Calculated properties

With PET-OMat-S (machine-learned potential), we obtain for a V_Mn^× center in hexagonal MnB2 in P6/mmm (24-atom cell, Mn-rich growth conditions) a formation energy of 1.19 eV.
With DFT (r2SCAN), we obtain for a F_i^× center in monoclinic Ga3InSe4Te2 in Cm (vs. pure elements, 30 atoms/cell) a formation energy of -2.07 eV.
Calculations on a V_Co^× center in tetragonal Al2CoTi in P4/mmm (vs. pure elements, 32 atoms/cell) with AM05 (remark: doubtful: it includes the strain energy of another functional's geometry) yield a formation energy of 1.19 eV.
Calculations on a V_Ir^× center (site 2 of 4) in tetragonal Ir9Ta2Zr in P4/mmm (vs. pure elements, 24 atoms/cell) with DFT (r2SCAN) yield a formation energy of 3.40 eV.
Calculations on an As_Al^× center (next to 3 As and 1 Sb) in orthorhombic Al6As5Sb in C222 (vs. pure elements, 24 atoms/cell) with r2SCAN+D4 yield a formation energy of 2.37 eV.
Calculations on a Te_i^× center in trigonal Zn4Cd2SeTe5 in P3m1 (vs. pure elements, 36 atoms/cell) with PET-OMat-S (machine-learned potential) (remark: doubtful) yield a formation energy of 1.83 eV.
Calculations on a V_Zn^× center (9-fold site) in monoclinic Zn9Au2Ca3 in C2/m (vs. pure elements, 28 atoms/cell) with MACE-MPA-0 (machine-learned potential) yield a formation energy of 0.69 eV.
With DFT (r2SCAN), we obtain for a Si_Co^× center in tetragonal CoRuY2Si2 in P-4m2 (vs. pure elements, 24 atoms/cell) a formation energy of 1.27 eV.
With DFT (r2SCAN), we obtain for a H_i^× center in rhombohedral AlCu2Ca in R-3m (vs. pure elements, 32 atoms/cell) a formation energy of -0.33 eV.
Calculations on a V_Hg^× center (site 1 of 5) in triclinic Hg5MgSeTe5 in P1 (vs. pure elements, 36 atoms/cell) with DFT (LDA) (remark: doubtful: it includes the strain energy of another functional's geometry) yield a formation energy of 1.92 eV.
Calculations on a neutral La-on-Ba antisite in BaLa2O4 in Cmcm (28-atom cell, from the pure elements) with hybrid DFT (HSE06) (remark: doubtful: it includes the strain energy of another functional's geometry) yield a formation energy of 0.02 eV.
Calculations on a Mo_Al^× center in tetragonal AlNi6Mo in P4/mmm (vs. pure elements, 32 atoms/cell) with hybrid DFT (HSE06) (remark: doubtful: it includes the strain energy of another functional's geometry) yield a formation energy of 3.73 eV.
Calculations on a V_Se^× center (next to 1 Pd and 2 Pt) in a sheet of PdPt3Se8 (vs. pure elements, 48 atoms/cell) with hybrid DFT (HSE06) yield a formation energy of 1.84 eV.
With r2SCAN+SOC, we obtain for an Y_i^× center in rhombohedral ScY3Ca4Te8 in R-3m (vs. pure elements, 32 atoms/cell) (remark: doubtful: it includes the strain energy of another functional's geometry) a formation energy of 2.76 eV.
With r2SCAN+SOC, we obtain for a V_Sb^× center in rhombohedral Bi2AuSb in R-3m (vs. pure elements, 28 atoms/cell) (remark: doubtful: it includes the strain energy of another functional's geometry) a formation energy of 0.15 eV.
With DFT (r2SCAN), we obtain for a v_V^× center in hexagonal Ag2V3SbS6 in P-62m (vs. pure elements, 36 atoms/cell) a formation energy of 4.97 eV.